Computed values

HSE06 predicts that O vacancy with added F near the amorphous Al₂O₃/amorphous SiO₂ interface (a-SiO₂ side of interface 1, d = 0.5 Å) (remark: one site in one model; includes a wider rearrangement of the stack; not checked against measurements) has an energy required to remove the F atom to a free neutral atom at fixed defect charge +1 of 7.21 eV, an energy released on binding a free F atom, with the Fermi level at mid-gap of amorphous Al₂O₃ of 5.94 eV and a F binding energy with EF at the conduction band edge of a-Al₂O₃ (free-atom reference, positive = bound) of 5.64 eV. HISS predicts that N_O in rutile GeO₂ (space group P4₂/mnm) (overall spin moment 0 μB when the defect charge is +5, 1 μB when it is +4, metastable arrangement when it is +4) (remark: it has rearranged away from the named sites; the same atoms are lower as another defect; an unsure charge correction; this method missed its lab check) has a (+5/+4) thermodynamic transition level above the valence band edge of 3.28 eV and a (+5/+4) thermodynamic transition level below the conduction band edge of 1.76 eV. HISS gives an O vacancy plus F close to the interface between monoclinic-phase HfO₂(001) and amorphous SiO₂ (z = 0.2 Å into m-HfO₂, with z = 0 at interface 1) (remark: one site in one model; the defect moves or rebonds away from this site; includes a wider rearrangement of the stack; not checked against measurements) an energy required to remove the F atom to a free neutral atom at fixed defect charge 0 of 5.43 eV. harmonic transition-state theory on optB88-vdW//rev-vdW-DF2 predicts that the reaction AlH3(N(CH3)3)* → AlH2(N(CH3)3)* + H* on Al/Sc-terminated Al3Sc(111) precovered with 3.4 N(CH3)2 per nm² (periodic surface cell of 1.16 square nanometres) (remark: the same calculation in rev-vdW-DF2 missed its lab check on clean surfaces' barriers; the layer rearranges into a higher form than its reference, and a lower one may exist; may be too fast, as any rise to the separated fragments isn't counted) has a log10 of the unblocked reaction probability per gas-surface encounter at 300 °C (no blocking by the layer) of -0.7. rev-vdW-DF2 gives AlH₃(N(CH₃)₃) adsorbed on NiAl(110) terminated by both Al and Ni, precovered with 3.2 PF₃ per square nanometre (periodic surface cell of 0.94 square nanometres) (remark: this method missed its lab check on clean surfaces) a surface binding energy of the adsorbate, Eb (negative if bound) of -2.07 eV and a change in E_ads with respect to the pristine surface (positive = less strongly bound) of -0.13 eV. HSE06 ΔSCF on r²SCAN+rVV10 geometries predicts that an O atom (in C4H10AlO3; bonded to H and O; donating an H bond to O) of the adsorbed product of the step O-AlEt2* + O3 → O-AlEt(CH2CH2-OOOH)* (earlier: AlEt3 monomer binds at O-H and loses Et as C2H6) on hydroxylated α-cristobalite SiO₂(101) (single silanols, 4.9 OH/nm²) (coverage 0.61 × 10¹⁴ cm⁻²) (remark: its lab check passed, but had no case like this; the product may have lower forms; less sure, as electrons probably drifted into a level that the hole pulls down) has an O 1s core-level binding energy (CLBE, from the surface's pre-adsorption vacuum level, aligned to one measured peak) of 539.10 eV and an EB(O 1s) − EB(substrate O 1s) of 1.15 eV. harmonic transition-state theory on optB88-vdW//rev-vdW-DF2 gives the reaction Ir(CH2CHCH2)3* → Ir(CH2CHCH2)2(CH2CHCH)* + H* on Ir(100) (remark: the same calculation in rev-vdW-DF2 missed its lab check on barriers) a log10 of the rate constant of the forward reaction in s⁻¹ at 200 °C of 8.5, a log10 of the rate constant of the forward reaction in s⁻¹ at 300 °C of 9.4, a log10 of the rate constant of the forward reaction in s⁻¹ at 400 °C of 10.1, a log10(k_rev/s⁻¹) at 300 °C, per site at unit coverages of -22.7 and a log10 of the reactive sticking coefficient at 300 °C of 0.0. harmonic transition-state theory on optB88-vdW//rev-vdW-DF2 predicts that the Al(CH₃)₂* + Ti(CH₃)Cl₃* → Al(CH₃)₂Cl* + Ti(CH₃)Cl₂* step on the (110) surface of Al₃Ti with Al termination (remark: the same calculation in rev-vdW-DF2 missed its lab check on barriers; further bonds break past the saddle) has a lg(kf/s⁻¹) at 200 °C, site-normalised, unit coverages of 7.5, a lg(kf/s⁻¹) at 300 °C, site-normalised, unit coverages of 8.3 and a lg(kf/s⁻¹) at 400 °C, site-normalised, unit coverages of 8.8. rev-vdW-DF2 gives MoI₄ on O/Mo(110) at an O precoverage of 10.7 atoms/nm² (periodic surface cell of 1.12 square nanometres) (remark: this method missed its lab check on clean surfaces; the layer rearranges into a higher form than its reference, and a lower one may exist; it may split as it lands; the layer has a lower arrangement that the search missed) a surface binding energy of the adsorbate, Eb (negative if bound) of -3.52 eV. r²SCAN+rVV10 gives a shorted capacitor of polar (Pca21) ZrO2 (001) between W(110) electrodes (8 cation planes thick, bcc W strained to fit the film, abrupt single-domain model, polarization counted from cubic fluorite, with 1/2 O removed and 1/2 N added for each outermost cation at its top interface) (remark: not checked against measurements; such voltages were far off in lab checks, mostly with the wrong sign) a built-in potential at zero displacement field (top minus bottom electron barrier) of -0.31 V. HSE06 on r²SCAN geometries predicts that an In atom (bonded to 5 O; 3.70 Å from the defect) at interstitial H (charge +1; as a hydroxyl; nearest metals Ga at 2.5 Å, Ga at 2.5 Å, Ga at 3.3 Å, Zn at 3.4 Å and Ga at 3.5 Å) in a-In–Ga–Zn–O with cation ratio In:Ga:Zn = 1:3:2 (remark: such values missed their lab check, which had only other elements; a learned potential made the glass) has a C_Q(¹¹⁵In) of -320 MHz. optB88-vdW//rev-vdW-DF2 gives PtF* → Pt* + F* on Pt(111) (remark: the same calculation in rev-vdW-DF2 missed its lab check) an activation energy (Ea) relative to the adsorbed reactant state of 1.08 eV. harmonic transition-state theory on RPBE//rev-vdW-DF2 predicts that the reaction Mo((CH3)3CN)(N(CH3)2)2* → Mo((CH3)3CN)(N(CH3)2)* + N(CH3)2* on Si-terminated Mo5Si3(110) (remark: the barrier may be too low, as DFT didn't follow the whole path) has a log10 of the rate constant of the forward reaction in s⁻¹ at 200 °C of 13.0, a log10 of the rate constant of the forward reaction in s⁻¹ at 300 °C of 13.1 and a log10 of the rate constant of the forward reaction in s⁻¹ at 400 °C of 13.1. r²SCAN with a full core hole predicts that an O atom (neighbours Ga at 1.88 Å (which has 4 O), Ga at 1.91 Å (4 O), In at 2.18 Å (5 O), In at 2.26 Å (5 O)) in a-In-Ga-O (cation ratio In:Ga = 1:1) (defect-free, melt-quenched sample 8, broadened by 1 eV, energy scale aligned to the experimental peak of ZnO) (remark: not checked against measurements; a learned potential made the glass) has a σ_peak (O K-edge absorption, 1st of 3 peaks) of 1.34 Mb, an oxygen K-edge photoabsorption cross section at peak 2 of 3 of 1.07 Mb and a σ_abs at the 3rd of 3 O K-edge peaks of 0.62 Mb. HSE06 predicts that a Si atom (bonded to 3 C at 1.94 to 1.96 Å; 0.0 Å from the defect's centre; 0.2 Å into the 4H-SiC from the interface) at a Si dangling bond (backed by three C) (charge -1; 0.2 Å into the 4H-SiC from the interface) in a stack of SiO₂/4H-SiC(1-100) interface (remark: one small model of the interface) has a ground-state Si partial charge from intrinsic atomic orbitals of 0.33 e. r²SCAN on HSE06 geometries predicts that S_Si in zinc-blende SiGe (an ordered alloy, charge +1, spin 1/2, about Td symmetry, nucleus: Ge with 3 Si at 2.39 Å and 1 S at 2.51 Å, with the most spin, mean of 4 alike) (remark: the isotropic part lacks core polarization) has an isotropic ⁷³Ge hyperfine constant of -18.0 MHz and a ⁷³Ge axial hyperfine parameter b (defined by A∥ = a + 2b) of -6.00 MHz.